Simulation summary

Mo(C₆H₆)* on a-Al₂O₃ (7.2 OH/nm², formed via Mo(C₆H₆)₂ → Mo(C₆H₆)* + C₆H₆), reaction Mo(C6H6)* + H2 → Mo(H2)* + C6H6 (with the co-reactant's H-H bond parted), A = 1.11 nm², P = 10 Pa by transition-state theory on HSE06-D3(BJ)//r²SCAN+rVV10 (remark: not checked against measurements; a higher saddle may lie on the way; a lower path may exist; a spin crossing wasn't calculated; an upper limit; its electronic state is in doubt; one patch of a glass that a learned potential made; the adsorbed product is no minimum; the precursor's own reaction is doubtful; the products lie above the transition state; the slab has a lower form) → lg(r_net / s⁻¹) per site, competing pathways excluded, T = 150 °C -3.6, lg(r_net / s⁻¹) per site, competing pathways excluded, T = 250 °C -1.7, lg(r_net / s⁻¹) per site, competing pathways excluded, T = 350 °C -0.8, lg(r_net / s⁻¹) per site, competing pathways excluded, T = 450 °C -0.2
gas-phase reaction GeCl3(OEt) → GeCl3 + OEt by ωB97M-V//PBE0-D3(BJ) (remark: not checked against measurements) → ΔH_diss(298 K) of the bond 349.6 kJ/mol, free energy change ΔG for the reaction at 298 K, 1 bar 293 kJ/mol, free energy change ΔG for the reaction at 500 K, 1 bar 252 kJ/mol, free energy change ΔG for the reaction at 700 K, 1 bar 211 kJ/mol
amorphous In-Ga-Zn-O (In:Ga:Zn = 1:1:2), Ga atom (bonded to 4 O; 3.08 Å from the defect) at interstitial H (charge -1; as a hydroxyl; nearest metals Ga at 2.4 Å, In at 2.6 Å, Zn at 2.9 Å, Ga at 3.1 Å and Ga at 3.3 Å) by r²SCAN (remark: such values missed their lab check; a learned potential made the glass; metals trap two of the electrons, and in HSE06 such forms are almost never as stable as charge +1; includes a lasting rearrangement of the glass) → quadrupole interaction constant C_Q of the ⁷¹Ga nucleus -11.4 MHz, electric field gradient asymmetry parameter 0.62
monoclinic zirconia (No. 14), v_O, charge -1, spin 1/2, on the O site with 4 Zr at a mean 2.21 Å, about C1 symmetry, nucleus: Zr with 6 O at 2.03 to 2.32 Å, 3.31 Å from the atom with the most spin by r²SCAN on HSE06 geometries (remark: hardly checked against measurements for such a metal; much of the isotropic part may be the PAW potential's error; the isotropic part is numerically unsure by about 3 MHz; the orbital term is left out, and may be large; the isotropic part lacks core polarization; in a test radical the isotropic part was over 25% off the all-electron value) → isotropic component of the ⁹¹Zr hyperfine tensor 10.4 MHz
copper (No. 225), substitutional Cr solute on the Cu site at a coherent (111) twin boundary by RPBE on r²SCAN geometries (remark: not checked against measurements) → segregation energy at the site closest to the fault plane (negative = bound) 0.003 eV, minimum segregation energy among sites near the fault, negative if attractive -0.002 eV
unsupported ultrathin film of rutile-phase TiO₂ (P42/mnm) consisting of 4 cation planes parallel to (110), in-plane lattice constants optimized, areas taken before relaxation, unpassivated by one-shot HSE06 on r²SCAN+rVV10 orbitals and geometries (remark: not checked against measurements; one-shot gaps come out too wide in this compound; the k-mesh can miss a band edge) → electron affinity from the bulk CBM, averaged over both surfaces 4.34 eV
Si(001)-(2×1) with H on the surrounding sites and one C atom in the nearest non-bonded equivalent top-layer site, reaction SiHCl3(g) → SiHCl2* + Cl* (dissociative adsorption) at the two atoms of one dimer (bare Si and bare Si), lateral cell area of 2.36 nm² by transition-state theory on HSE06-D3(BJ)//r²SCAN+rVV10 (remark: r2SCAN+rVV10 missed its lab check on barriers) → log10(rate/s⁻¹) per free site from the gas at 1 Torr, 400 °C 3.3, log10(rate/s⁻¹) per free site from the gas at 1 Torr, 600 °C 2.9, log10(rate/s⁻¹) per free site from the gas at 1 Torr, 800 °C 2.7, log10(rate/s⁻¹) per free site from the gas at 1 Torr, 1000 °C 2.6, common logarithm of the rate constant in s⁻¹ for the adsorbed reactant to cross the barrier at 400 °C 10.0, common logarithm of the rate constant in s⁻¹ for the adsorbed reactant to cross the barrier at 600 °C 10.4
bare noncrystalline HfO₂, reaction [C2H6N]* + HfCl4 → Cl* + [C2H6N]HfCl3* at a full inhibitor layer of (dimethylamino)trimethylsilane (bound by SiMe3(NMe2) → SiC3H9* + C2H6N*; 0.8 per nm²), slab cell with a surface area of 1.19 nm² by ωB97M-V//r²SCAN+rVV10 (remark: not checked against measurements; one patch of a glass that a learned potential made; other bonds change too) → reaction energy to the fully separated products, referenced to the separated reactants -0.29 eV